Simulation summary

The (100) surface plane of LuNi2B2C in I4/mmm (6.9 Å film) was studied in GGA-PBE, where its E_surf equals 2.24 J/m².

The neutral O interstitial in Pb2F2ClBr in P4mm (24-atom cell) was studied in HSE06@PBE, where its calculated width of the largest electronic gap close to EF equals 3.853 eV and its calculated HOMO-LUMO gap equals 3.853 eV.

Within RPBE, a sheet of FePS3 is found to have a maximum site-projected spin moment of 2.900 μ_B.

An O atom occupying a N lattice site (next to 3 Si and 1 Zn) in ZnSiN2 in R3m (1 in 14) was studied in PBE0, where its calculated width of the largest electronic gap close to EF equals 1.298 eV and its calculated HOMO-LUMO gap equals 0.000 eV.

A Sb atom occupying a Nb lattice site in Hf2Ti2NbN5 in R3m (1 in 4) was studied in GGA-PBEsol, where its mean density of states in a window of roughly ±0.4 eV centred on EF equals 0.377 states/eV per atom.

The (10-10) surface plane of Hf2CO in R-3m (4.7 Å film) was studied in GGA-PBEsol, where its avg. NN distance rNN equals 2.116 Å, its vertical distance between the film's topmost and bottommost nuclei equals 4.412 Å and its shortest interatomic distance d_min equals 1.977 Å.

Within PBE+D3(BJ), a P atom occupying a S lattice site (next to 3 Nb) in NbWS4 in P-6m2 (1 in 16) is found to have a lattice parameter a of 3.225 Å, a length of lattice vector c of 11.96 Å, an average of the 3 shortest interatomic distances from the doping site of 2.448 Å and a relative change in volume per atom of -0.151 %.

The (101) surface plane of KInTe2 in I4/mcm (8.5 Å film) was studied in HSE06@PBE, where its calculated minimum direct band gap equals 2.188 eV.

An As atom occupying a Se lattice site (site 5 of 8) in ordered Hg0.375Zn0.625Se in Pm (12.5% As) was studied in GGA-PBE, where its lattice parameter a equals 7.287 Å, its b equals 4.113 Å, its length of lattice vector c equals 14.07 Å, its average of the 4 shortest interatomic distances from the doping site equals 2.537 Å and its relative change in volume per atom equals -0.634 %.

Within r²SCAN, the (11-20) surface of Al2PAs in R3m (9.9 Å film) (remark: doubtful: it includes the strain energy of another functional's geometry) is found to have an E_surf of 0.94 J/m².

Within MACE-MPA-0 (machine-learned potential), the (001) surface of Ti2Cu in I4/mmm (15.9 Å film) is found to have an E_surf of 2.22 J/m².

Within TPSS, BaTiS2O in P4/mmm (remark: doubtful: it includes the strain energy of another functional's geometry) is found to have a mixing enthalpy with respect to Pm-3m BaTiO3 and Pm-3m BaTiS3 of 50.11 meV atom⁻¹.